Calculated properties

Compound & Case & Method & Remark & Infrared intensity per cell for polarization perpendicular to the surface [km/mol] \\
\hline
bare Si(100), with buckled dimers (p(2×2)) & band of the bend of CH bonded to two C and Hf (the 2nd highest in wavenumber of 6 such; one mode per cell) at the reacting site after the step HfCp(NMe2)3 → Hf(C5H5)(NMe2)2* + NMe2*, 1.2 nm² cell & DFT (PBEsol) & not checked against measurements; the product may have lower forms & 0.0 \\